First-principles data

| compound | space group | system | method | remark | result |
|---|---|---|---|---|---|
| GaP | F-43m | interstitial Li at the P core of the Lomer edge dislocation, Burgers vector 1/2⟨110⟩, line along ⟨110⟩, glide plane (001), core structure: 5/7 ring, one defect per 15.4 Å of line | HSE06 on r2SCAN geometries | not checked against measurements; the crystal between the cell's cores is strongly sheared | most stable charge state (at the core, Fermi level at mid-gap) -1 e; most stable charge state (in the bulk, Fermi level at mid-gap) 1 e |
| interstitial Ge atom in phosphosilicate glass with P/Si ratio 1/8 | - | E_F = E_CBM − E_g/2 | r2SCAN+rVV10 on r2SCAN geometries | not checked against measurements; the glass is a bond-switching model; no lower charge was tried | most stable charge state 0.00 e |
| SiC (carborundum) | F-43m | P substituting for Si at the Si-core Lomer edge dislocation, Burgers vector 1/2⟨110⟩, line along ⟨110⟩, glide plane (001), core structure: 5/7 ring, one defect per 12.3 Å of line | HSE06 on r2SCAN geometries | not checked against measurements; the crystal between the cell's cores is strongly sheared | most stable charge state (at the core, Fermi level at mid-gap) 1 e; most stable charge state (in the bulk, Fermi level at mid-gap) 1 e |
| Sn atom inserted into amorphous In₂O₃ | - | E_F = E_CBM − E_g/2 | r2SCAN+rVV10 on r2SCAN geometries | not checked against measurements; a learned potential made the glass; the cell was lower at charge +3, which isn't counted | most stable charge state 4 e |